DFT results

| Crystal | Symmetry | Case | Functional | Remark | Surface energy [J/m2] |
|---|---|---|---|---|---|
| AlFeRh2 | Fm-3m | (111) facet | DFT (r2SCAN) | - | 2.45 |
| Ni2BeSi | Fm-3m | (110) surface, no spin | DFT (r2SCAN) | - | 1.76 |
| Bi4Ba11Te5 | Cc | (100) facet | r²SCAN+rVV10 | may be polar | 0.58 |
| Na3LaO6 | P1 | (010) facet | DFT (r2SCAN) | may be polar | 0.63 |
| ordered Cu2Sn0.5Si0.5Te3 | P1 | (100) facet | r²SCAN+rVV10 | - | 0.49 |
| VFe2Co3Pd6 | P4/mmm | (001) surface | DFT (r2SCAN) | - | 1.68 |
| ordered SnTe0.25Se0.75 | P2_13 | (210) facet | r²SCAN+rVV10 | perhaps lowered by a distortion | 0.39 |
| Al4Cu3BiO12 | Im-3 | (100) facet | DFT (r2SCAN) | may be polar | 1.24 |
| ordered TaNiIn0.75Ga0.25 | P-43m | (111) facet, treated as non-magnetic | DFT-PBEsol | may be polar | 2.19 |
| BiYNa2Te4 | P2/m | (101) facet | r²SCAN+rVV10 | - | 0.49 |
| B20 iron monogermanide | P2_13 | (110) facet | DFT (r2SCAN) | - | 1.12 |
| KLa4Te5 | R-3m | (0001) surface | r²SCAN+rVV10 | - | 0.49 |
| GaHf5Ge3 | P6_3/mcm | (10-12) facet | DFT (r2SCAN) | - | 1.80 |
| ReSiB | I4mm | (112) facet | DFT (r2SCAN) | - | 2.58 |
| Cu5LiAs2S8 | Pm | (010) facet | DFT (r2SCAN) | may be polar | 0.37 |
| AlB2-type hafnium diboride | P6/mmm | (10-12) facet | DFT (r2SCAN) | - | 3.66 |